Calculated properties

1. HfTiSi (P31m), substitutional vanadium impurity at the Ti site, 1-in-9 replacement: LDA density of states within about 0.4 eV of the Fermi level 0.652 states/eV per atom
2. Sr2MgSb2 (Cmc21), (010) surface, 8.8 Å film: HSE06 mean distance to the nearest neighbour 3.011 Å, distance between the film's outermost nuclei 6.652 Å, shortest distance between two atoms 2.786 Å
3. La₃RhIn₃Si₂ (P31m), neutral In on the La site, 27-atom cell, chemical potentials of the pure elements: r2SCAN+SOC formation energy 2.37 eV
4. PbSnS₂ (P2₁/c), 2D sheet, 1 monolayer: r2SCAN+rVV10 calculated band gap 1.95 eV [observed: bulk PbSnS2 (Pnma): optical gap = 1.05 eV]
5. RbKN4 (C2/m), (010) surface, 8.9 Å film: r2SCAN+SOC (remark: doubtful: it includes the strain energy of another functional's geometry) surface energy 0.30 J/m²
6. ZrRuSi (Cc), neutral Zr vacancy (9-fold site), 36-atom cell: vdW-DF3-opt1 density of states within about 0.4 eV of the Fermi level 0.438 states/eV per atom
7. Rb₂Li₂PbO₄ (C2/m), (010) surface plane, 6.9 Å slab: PBEsol electron affinity 3.25 eV
8. La₄GePTe₂ (P2/m), neutral La vacancy (next to 1 Ge, 2 P and 3 Te), 32-atom cell, chemical potentials of the pure elements: HSE06 (remark: doubtful: it includes the strain energy of another functional's geometry) formation energy 4.09 eV
9. RhIn₅ (Pmma), substitutional Zn impurity at the In site (site 1 of 4), 1-in-20 replacement: MACE-MPA-0 (machine-learned potential) substitution energy -0.03 eV
10. RuAgO₄ (P1̄), (010) surface plane, 4.8 Å slab: r2SCAN+D3(BJ)-ATM (remark: doubtful: it includes the strain energy of another functional's geometry) surface energy 0.52 J/m²
11. L12 VRh₃: r2SCAN+rVV10 density of states within about 0.4 eV of the Fermi level 0.666 states/eV per atom
12. Lu₂ZrO₅ (Cmcm), (001) surface plane, 10.7 Å slab: r2SCAN ionization potential 4.74 eV